Computed values

Calculations on a (001)-oriented slab of VCuAl (t ≈ 8 Å, outermost Cu atoms replaced with Au) with PBEsol yield an avg. NN distance r_NN of 2.537 Å, a vertical distance between the top and bottom atoms of 7.222 Å and a nearest-neighbor distance between a substituted site and the rest of the film of 2.595 Å. Calculations on the (101) surface of SrNi4Ga2 (I4/mcm) (10.5 Å film) with r2SCAN yield a calculated bandgap energy of 0.0 eV. Calculations on KLa2TaO6 (R3, no. 146) with TPSSh yield a calculated max. energy gap near E_F of 4.695 eV and a calculated gap between the highest occupied and lowest unoccupied levels of 4.695 eV. With r2SCAN+rVV10, we obtain for VB3(001) surface (C2/m, no. 12) (thickness t = 16.5 Å) a γ_surf of 4.0 J m-2. With PET-OMAD-S (machine-learned potential), we obtain for La_Sr in Sr2Au4Ge3Sb (C222, no. 21) (on 1 of 6 sublattice sites) an energy of substitution of -0.5 eV. Calculations on Ru4SbAs3S4 (P1) with r2SCAN yield an average volume per atom of 17 A^3/atom. With HSE06, we obtain for the (010) surface of SrAuSbTe3 (P21/m) (11.0 Å film) a valence band maximum below the vacuum level of 5.0 eV. With r2SCAN, we obtain for NiAg11Sn4 (Pmm2, no. 25) a density of states N(E) averaged over approximately E_F ± 0.4 eV of 0.324 states/eV per atom. Calculations on a two-dimensional crystal of Zr3S2Se3Te (Cm, no. 8) (1-layer) with mBEEF yield a valence band maximum below the vacuum level of 5.6 eV. With optPBE-vdW, we obtain for LaLu5IrTe2 (Amm2, no. 38) an E_f of -0.8 eV atom⁻¹. Calculations on K_Sr (8-fold site) in tristrontium silicate (I4/mcm, no. 140) (on 1 of 12 sublattice sites) with r2SCAN+D3(BJ)-ATM (remark: doubtful: it includes the strain energy of another functional's geometry) yield an energy of substitution of 4.3 eV. Calculations on strontium metatantalate(010) surface (C2/m, no. 12) (thickness t = 5.8 Å) with HSEsol yield a valence band maximum below the vacuum level of 7.5 eV. Calculations on Cr4Ga(110) surface (I4/m, no. 87) (thickness t = 9.0 Å) with r2SCAN yield an avg. NN distance r_NN of 2.320 Å, a slab thickness d between the centres of the outermost atoms of 8.020 Å and a minimum atomic pair distance r_min of 2.116 Å. Calculations on D024 ZrPt3 with LDA yield a calculated bandgap energy of 0.0 eV. With HISS, we obtain for the (11-20) surface of NaGeP (P63mc) (10.9 Å film) a valence band maximum below the vacuum level of 4.1 eV. Calculations on Re substituting for Cd in CdAs2 (I4122) (1 in 8) with DD-r2SCANH (remark: doubtful: a hybrid seldom loses a moment, so this one has probably kept a false state from its start) yield a calculated max. energy gap near E_F of 0.473 eV, a calculated gap between the highest occupied and lowest unoccupied levels of 0.000 eV, a total spin moment m_s of the cell of 0.000 μB and a largest local magnetic moment (spin contribution) of 0.000 μB. Measurements on undoped CdAs2 (I4122) find a band gap of 1.0 eV (approximate value, crystalline). Calculations on PdGa(001) surface (P213, no. 198) (thickness t = 14.6 Å) with r2SCAN+D3(BJ)-ATM (remark: doubtful: it includes the strain energy of another functional's geometry) yield a γ_surf of 1.4 J m-2. With r2SCAN, we obtain for neutral Pd_Au in PdAu2Ag5 (Pbam, no. 55) (32-site supercell) a mean radial displacement of the defect's first coordination shell (positive outward) of -0.018 Å and a displacement d_max of the most displaced host atom of 0.041 Å. With PBEsol, we obtain for Ga3NPSb(010) surface (Cm, no. 8) (thickness t = 5.6 Å) a γ_surf of 0.7 J m-2. Calculations on the (101) surface of Y5CuGa4 (P4/mmm) (13.7 Å film) with r2SCAN+SOC yield a density of states N(E) averaged over approximately E_F ± 0.2 eV of 0.597 states/eV per atom. With HISS, we obtain for AlB2-type tantalum diboride a density of states N(E) averaged over approximately E_F ± 0.2 eV of 0.294 states/eV per atom and an average Fermi velocity of 10.17 10⁵ m/s. With r2SCAN, we obtain for W5Mo3 (R32) an E_f of 0.1 eV atom⁻¹. Calculations on BeCdHg6Se8 (P-42m, no. 111) with HSE06 yield a calculated max. energy gap near E_F of 0.535 eV and a calculated gap between the highest occupied and lowest unoccupied levels of 0.535 eV. Calculations on In_Ge in YAlGeO5 (Pbam, no. 55) (on 1 of 4 sublattice sites) with r2SCAN yield a total spin moment m_s of the cell of 1 μB and a largest local magnetic moment (spin contribution) of 0.159 μB.